Computed values

At the r2SCAN+U level, Cr₂TaO₆ (P-31m) shows a states at Fermi level with spin-orbit coupling of 0.50 per eV per atom.
At the DFT-r2SCAN level, Nd3PuN4 (P2/c) shows a states at Fermi level with spin-orbit coupling of 0.48 per eV per atom.
According to DFT-r2SCAN, Mg₆In₅Sn (Cmmm) has a states at Fermi level with spin-orbit coupling of 0.33 per eV per atom.
At the DFT-r2SCAN level, La₂AgSn₃ (Fmmm) shows a states at Fermi level with spin-orbit coupling of 0.35 per eV per atom.
According to DFT-r2SCAN, NiIr5Ga6 (P2/m) has a states at Fermi level with spin-orbit coupling of 0.30 per eV per atom.
According to DFT-r2SCAN, Au₆In₃Al (P2₁/m) has a states at Fermi level with spin-orbit coupling of 0.33 per eV per atom.
According to DFT-r2SCAN, Cu₈Au₂Si (C2/m) has a states at Fermi level with spin-orbit coupling of 0.31 per eV per atom.
According to r2SCAN+rVV10, AuSn₄Se₂S (P2/m) has a states at Fermi level with spin-orbit coupling of 0.29 per eV per atom.
At the DFT-r2SCAN level, TaNb₃Ru₆ (P2₁/m) shows a states at Fermi level with spin-orbit coupling of 0.58 per eV per atom and a cohesive energy with spin-orbit coupling of 6.58 eV/atom.
According to r2SCAN+rVV10, K₄PaNp₃S₈ (R-3m) has a states at Fermi level with spin-orbit coupling of 0.45 per eV per atom.
According to DFT-r2SCAN, Sc₆Sb₃As₂Te (C2/m) has a states at Fermi level with spin-orbit coupling of 0.24 per eV per atom.
According to DFT-r2SCAN, Ti₃RhIrIn₃ (P-6) has a states at Fermi level with spin-orbit coupling of 0.33 per eV per atom.
At the DFT-r2SCAN level, Ta₂CrB₆ (P6/mmm) shows a states at Fermi level with spin-orbit coupling of 0.20 per eV per atom and a cohesive energy with spin-orbit coupling of 6.78 eV/atom.
According to DFT-r2SCAN, Pd₉AuAl₂ (P4/mmm) has a states at Fermi level with spin-orbit coupling of 0.75 per eV per atom.
According to DFT-r2SCAN, Ca₂Pt₃AuSi₄ (P-4m2) has a states at Fermi level with spin-orbit coupling of 0.36 per eV per atom.
At the r2SCAN+rVV10 level, SrAg₈Te₆ (R-3) shows a states at Fermi level with spin-orbit coupling of 0.49 per eV per atom.